First-principles data

formula & space group & system & method & remark & result \\
\hline
amorphous phase of In-Ga-Zn-O with 1:1:2 cation stoichiometry & - & O atom (bonded to 2 In and 2 Zn; 3.03 Å from the defect) at an O vacancy (charge +2; the missing O was bonded to 2 In and 2 Zn; nearest metals Zn at 1.8 Å, In at 2.3 Å, In at 2.3 Å, Zn at 2.8 Å and Ga at 3.3 Å) & LAK on r2SCAN geometries & such values missed their lab check; a learned potential made the glass & nuclear quadrupole coupling constant C_Q of ¹⁷O -2.63 MHz \\
aqueous Al-O scission with H$_{3}$PO$_{4}$ as the etching species (AlF$_{2}$(H$_{2}$O)-OAl(OH)$_{2}$(H$_{2}$O) cluster for Al$_{2}$O$_{3}$) & - & 3 further explicit waters, etchant at 1 mol/L, a path on which the metal first binds the new group & LC-ωPBE-D3(BJ)/SMD//B3LYP-D4 & this method missed its lab check; includes the metal's uptake of water; the metal may hold too few waters; forms with a further bridge, which can be much lower, were left out & ΔG of the reactant complex vs. separated reactants (25 °C) -46.0 kJ mol⁻¹; free energy of the Al–O bond-forming transition state TS1 relative to the isolated reactants at 25 °C -19.4 kJ mol⁻¹; Gibbs free energy of the intermediate (bond intact, new non-water ligand on the metal) relative to the separated reactants at 25 °C -58.6 kJ mol⁻¹; ΔG$_{TS2}$ relative to the free reactants (Al-O breaking, T = 25 °C) -20.5 kJ mol⁻¹; ΔG of the product complex vs. separated reactants (25 °C) -51.0 kJ mol⁻¹ \\
dissociation of adsorbed SiH$_{3}$CH$_{3}$ into adsorbed SiH$_{2}$CH$_{3}$ and H on the Ni-covered, Si-terminated NiSi$_{2}$(111) surface (15.6 Ni nm⁻²) & - & 1.15 nm² cell & r2SCAN+rVV10//rev-vdW-DF2 & the same calculation in rev-vdW-DF2 missed its lab check on clean surfaces' barriers; it binds differently on the clean surface; the top lies below the separated reactants or products & change in transition-state energy from the clean surface, with both energies relative to the gas -2.37 eV \\
amorphous oxide of In and Ga in the atomic ratio 1:1 & - & Ga atom (bonded to 5 O; 3.36 Å from the defect) at interstitial H (charge -1; as H on metal; nearest metals Ga at 1.8 Å, In at 2.1 Å, In at 2.3 Å, In at 3.0 Å and Ga at 3.3 Å) & r2SCAN & such values missed their lab check; a learned potential made the glass; usually not the lowest form at this charge & gallium-71 quadrupolar coupling C_Q -14.8 MHz; quadrupolar asymmetry 0.79 \\
gaseous Rh(PF3)3 & - & name: tris(trifluorophosphine)rhodium & G0W0@ωB97X-D3(BJ)//ωB97X-D3(BJ) & not checked against measurements & ionisation energy of occupied level 19, counted from the highest, degenerate levels grouped 22.7 eV; ionisation energy of occupied level 20, counted from the highest, degenerate levels grouped 38.4 eV; ionisation energy of occupied level 21, counted from the highest, degenerate levels grouped 39.9 eV \\
vitreous GeS$_{2}$ & - & one CO molecule, at one cell's bottleneck, centred 2.46 Å from the nearest atom of the undisturbed glass, closest contact O to S 3.00 Å, at the transition state & r2SCAN+rVV10 & a learned potential made the glass & highest harmonic normal-mode frequency of the gas species with the glass network fixed 2180 cm⁻¹; 2nd highest harmonic eigenfrequency of the guest with the glass immobilised 190 cm⁻¹; 3rd highest harmonic vibrational wavenumber of the guest in the rigid glass 110 cm⁻¹; rigid-host harmonic frequency ω of guest mode 4 (in descending order of frequency) 110 cm⁻¹; rigid-host harmonic frequency ω of guest mode 5 (in descending order of frequency) 100 cm⁻¹ \\
oxidative addition reaction RhCl(CO) + HF → RhHClF(CO) in the gas phase & - & - & r2SCAN-D4//ωB97X-D3(BJ) & the same calculation in ωB97M-V missed its lab check on activation energies & H(TS) − H(separated reactants) at 298 K on the triplet (S = 1) surface 100.5 kJ mol⁻¹ \\
AlH(CH$_{3}$)$_{2}$ on the Al-terminated (110) surface of γ-TiAl bearing 17.5 F atoms per nm² & - & 1.37 nm² cell & rev-vdW-DF2 & the surface itself rearranges; an adsorbed state may be short-lived; it may split as it lands; the layer has a lower arrangement that the search missed; the search may have missed a lower arrangement of the layer; may include a further rebuilding of the surface & shortest H-Al distance (adsorbate H, surface Al) 1.65 angstrom; adsorbate Al–C bond length 1.95 angstrom; adsorbate Al–H bond length 1.80 angstrom \\
amorphous oxide of Ga and Zn in the atomic ratio 5:1 & - & O atom (bonded to 3 Ga; 2.67 Å from the defect) at an O vacancy with two H 2.7 and 4.2 Å away (charge +2; as one H on metal and a hydroxyl; the missing O was bonded to 3 Ga; the metals nearest to the vacant site are Ga at 2.0 Å, Ga at 2.1 Å, Ga at 2.4 Å, Ga at 2.8 Å and Ga at 3.4 Å) & r2SCAN & such values missed their lab check; a learned potential made the glass & nuclear quadrupole coupling constant C_Q of ¹⁷O 5.30 MHz; quadrupolar asymmetry 0.26 \\
aqueous Sn-O scission with HCl as the etching species (Sn(OH)F$_{2}$-OSn(OH)$_{3}$ cluster for SnO$_{2}$) & - & 3 further explicit waters, etchant at 1 mol/L, its parts already together, a path on which the metal first binds the new group & LC-ωPBE-D3(BJ)/SMD//B3LYP-D4 & this method missed its lab check; includes the metal's uptake of water; the metal may hold too few waters; forms with a further bridge, which can be much lower, were left out & ΔG of the reactant complex vs. separated reactants (25 °C) -120.5 kJ mol⁻¹; free energy of the Sn–Cl bond-forming transition state TS1 relative to the isolated reactants at 25 °C -95.4 kJ mol⁻¹; Gibbs free energy of the intermediate (bond intact, new non-water ligand on the metal) relative to the separated reactants at 25 °C -179.3 kJ mol⁻¹; ΔG$_{TS2}$ relative to the free reactants (Sn-O breaking, T = 25 °C) -118.9 kJ mol⁻¹; ΔG of the product complex vs. separated reactants (25 °C) -145.1 kJ mol⁻¹ \\
M-phase (P21/c) HfO$_{2}$ (001) film with 6 layers of metal ions and vacuum on both sides & - & 2×1 cell, bare, doped with 2 Dy for Hf and 1 O vacancy per 53 Å² cell, dopants in the second cation layer & r2SCAN on r2SCAN+rVV10 geometries & not checked against measurements; includes a lasting rearrangement of the host & solution energy per dysprosium atom from bixbyite Dy$_{2}$O$_{3}$, releasing monoclinic HfO$_{2}$ 0.505 eV per Dy; doping-induced change in the vacuum level difference (dopant-side surface minus opposite surface) 0.62 eV \\
aqueous Si-O scission with H$_{3}$PO$_{4}$ as the etching species (SiF$_{3}$-OSi(OH)$_{3}$ cluster for SiO$_{2}$) & - & 2 further explicit waters, etchant at 1 mol/L, associative path & LC-ωPBE-D3(BJ)/SMD//B3LYP-D4 & this method missed its lab check; the vibrations don't confirm a saddle & Gibbs free energy change at 25 °C on going from the separated reactants to transition state 4 (breaking of the Si-O bond) 40.5 kJ mol⁻¹ \\
isolated Pd atom adsorbed at the B-type ledge of Hf(0001) (triangular microfacet geometry) & - & - & transition-state theory on r2SCAN+rVV10 with PBEsol's prefactor & this method missed its lab check on barriers; the slab's magnetism may be an artefact & downhill hop rate across the step edge, per path, 25 °C 3.3e-12 s⁻¹; downhill hop rate across the step edge, per path, 100 °C 2.1e-07 s⁻¹; downhill hop rate across the step edge, per path, 250 °C 0.062 s⁻¹; downhill hop rate across the step edge, per path, 400 °C 67 s⁻¹ \\
N$_{2}$O on the (111) surface of iridium precovered with 7.8 CO species per nm² & - & 1.03 nm² cell & RPBE//rev-vdW-DF2 & the same calculation in rev-vdW-DF2 missed its lab check on clean surfaces; the layer rearranges into a higher form than its reference, and a lower one may exist & binding energy to the surface (negative if bound) 1.12 eV; ΔE$_{ads}$ relative to the clean surface (positive = weaker adsorption) 0.86 eV \\
atomic oxygen adsorbed on the silicon-terminated (021) surface of ZrSi$_{2}$ & - & axes c < a < b, the most weakly bound atom of an adsorbed layer of 9.8 O atoms/nm² (6 per cell), with the others left on the surface, most stable site & rev-vdW-DF2 & - & frozen-host frequency of the lowest-lying of the three vibrational modes of the oxygen atom 251 cm⁻¹; wavenumber ν̃ of the second highest of three localised oxygen vibrations in a static lattice 491 cm⁻¹; highest of three vibrational eigenfrequencies with only the O atom free to move 514 cm⁻¹ \\
ZnTe & F-43m & F on Te's site, charge +1, F relaxed off the site & r2SCAN & - & on-site force constant of F along the softest direction 1.3 eV/Å²; on-site IFC of F (intermediate axis) 2.8 eV/Å²; largest eigenvalue of the on-site force-constant matrix of F 7.6 eV/Å² \\
amorphous Si3N4 with 4.3 NH2 and 4.3 NH per nm² & - & reaction NH2* + H2O2 → OOH* + NH3 (surface group's replacement), 1.16 nm² cell & r2SCAN+rVV10 & not checked against measurements; its edge-sharing tetrahedra may be unusually reactive; one patch of a glass that a learned potential made & activation energy E$_{a}$ measured from the adsorbed state 1.14 eV; transition-state energy relative to the separated reactants 0.08 eV; reverse energy barrier from the product state before desorption 0.93 eV \\
Hf-site In near the a-HfO$_{2}$/a-InGaZnO$_{4}$ interface & - & 2.1 Å into the amorphous HfO2 from interface 1, at a site bonded to 7 O & TASK & one site in one model; shallow levels aren't counted & thermodynamically stable charge state with E$_{F}$ at the valence band maximum of amorphous InGaZnO$_{4}$ 1 e; q at E$_{F}$ = E$_{CBM}$ of amorphous InGaZnO$_{4}$ -1 e \\
amorphous oxide of In and Zn in the atomic ratio 1:1 & - & In atom (neighbours O at 2.06, 2.07, 2.16, 2.23 and 2.31 Å; nearest metal Zn at 3.20 Å; 3.67 Å from the defect) at an O vacancy (charge +2; the missing O was bonded to 2 In and 2 Zn; nearest metals Zn at 2.1 Å, Zn at 2.2 Å, In at 2.3 Å, In at 2.8 Å and In at 3.3 Å) & HSE06 on r2SCAN geometries & such values missed their lab check, which had only other elements; a learned potential made the glass & ¹¹⁵In nuclear quadrupole coupling constant (C_Q) 255 MHz; quadrupolar asymmetry 0.59 \\
4H-silicon carbide & P6$_{3}$mc & (Si$_{\mathrm{C}}$ + Mg$_{\mathrm{Si}}$) complex, 4H polytype, charge +4, Cs symmetry, local vibrational mode: the highest of 2 found about its light atoms, mostly of atoms other than the defect's Si, in a phonon gap & r2SCAN & its lab check passed, but had no case like this; further local modes may be missing & harmonic vibrational frequency 668 cm⁻¹; ω$_{harm}$ (one ¹²C → ¹³C, 1.97 Å from defect Si) 656 cm⁻¹ \\
TiAlN2 & I41/amd & Ar trapped at a vacancy of Al, Ar next to 6 N and 3 Ti and 5 Al, one Ti atom moved from its own site to a site of Al & r2SCAN & - & Ar vibrational energy ħω (lowest of three modes, frozen host lattice) 37 meV; intermediate ħω of the three localized Ar modes in a rigid host lattice 40 meV; highest of the three localised-mode energies of argon (frozen host) 44 meV \\
amorphous InGaZnO$_{4}$ containing an O_i defect & - & at a site where it rests at charge 0 as a peroxide ion, with O bonded to Ga at 1.86 Å, Ga at 2.25 Å, and O bonded to Zn at 1.92 Å, Fermi level at the conduction band minimum, against ½O2 & r2SCAN & a learned potential made the glass; not checked against measurements, and a related check on crystals missed; one site in one model & E$_{form}$, charge state -2 -1.38 eV \\
gas-phase protolysis Ru(MeCp)2 + HCl → Ru(MeCp)Cl + MeCpH & - & MeCpH: 1-methylcyclopentadiene & ωB97X-D3(BJ) & - & entropy of activation at 298 K and 1 bar (singlet pathway, from separated reactants) -137.3 J/(mol K); ΔE$_{ZPE}$ (singlet TS minus separated reactants) 8.8 kJ mol⁻¹ \\
α-cristobalite SiO$_{2}$(101) with a single-silanol density of 4.9 nm⁻² & - & band of the umbrella of CH3 bonded to Si (3 modes per cell) at the reacting site before the step O-SiMe3* + AlMe3 → O-AlMe2* + SiMe4 (earlier: SiMe3(NMe2) binds at O-H and loses NMe2 as HNMe2), 1.6 nm² cell & PBEsol & not checked against measurements & infrared intensity per cell for polarization perpendicular to the surface 20 km/mol \\
ZrN & Fm-3m & Ga migration by the interstitial mechanism & r2SCAN & - & Q$_{B}$(Ga, TS) from Bader charge analysis 0.45 e; μ(Ga) at the transition state 0 μB; defect relaxation volume in the saddle-point configuration 23.0 Å^3; shortest Ga-N interatomic distance at the saddle point 1.95 angstrom; shortest Ga-Zr interatomic distance at the saddle point 2.29 angstrom \\
Cd1 Mg3 Te4 & P-43m & As$_{\mathrm{Te}}$, an ordered alloy & DD-RSH-CAM & a charge may not be stable; a further charge may be stable; this method missed its lab check & highest stable charge state 3 e \\
calcium-doped Hf$_{0.5}$Zr$_{0.5}$O$_{2}$ in the polar Pca2_1 phase, Ca on 6.25% of cation sites with compensating V_O on 3.12% of O sites & - & (001) film at -2% biaxial strain, one quasi-random Hf15Zr15Ca2O62 cell & r2SCAN+rVV10 & - & ECN(Hf) 6.7 \\
borosilicate glass with an atomic ratio B:Si = 4:15 (modeled as Si$_{30}$B$_{8}$O$_{72}$) & - & reaction Si-O + H2 → Si-H + H-O of one molecule with one Si-O bond, at the bond with the lowest transition state found & rev-vdW-DF2 on r2SCAN+rVV10 geometries & barely checked against measurements; the glass is a bond-switching model; probably about 0.2 eV too low, to judge by coupled cluster on molecules & activation energy E$_{a}$ from the lowest-energy pre-reaction state at the bond 1.99 eV \\
Ir in place of one Si atom 3.1 Å below the Ni-terminated δ-Ni2Si(100) surface & - & axes b < a < c & rev-vdW-DF2 & this method missed its lab check on pure metals; the clean slab may be magnetic; a whole plane shifted sideways, so it may depend on the slab's size & substitutional energy of Ir at the Si site (μ_Ir and μ_Si from the pure solids) 2.65 eV \\
antimony atom replacing selenium in a free-standing 1T-SnSe$_{2}$ monolayer & - & - & r2SCAN+rVV10 + SOC & depends on the cell's size; such values missed their lab check & (0/-1) charge transition level above the VBM 1.02 eV; (0/-1) charge transition level below the CBM 0.05 eV; CTL (0/-1) w.r.t. vacuum -5.27 eV \\
the reaction Si2H6* → SiH3SiH2* + H* on Ru(0001) precovered with 11.8 F per nm² & - & 1.02 nm² cell & harmonic transition-state theory on RPBE//rev-vdW-DF2 & an adsorbed state may be short-lived; the barrier may be too high, as the path starts above the reactants' lowest state; an earlier saddle may be higher & common logarithm of the rate constant of the back reaction in s⁻¹ per site, at 300 °C and unit coverages 4.7 \\
CuAu-I ordered InGaAs$_{2}$ & P-4m2 & (H$_{\mathrm{i}}$ + H$_{\mathrm{i}}$) complex, In and Ga in alternate (001) planes (the real alloy is mostly random), charge 0, Cs symmetry & r2SCAN & - & bond length r(H–H) in the defect center (64-site supercell, one k point) 0.749 angstrom; net spin magnetic moment 0 μB \\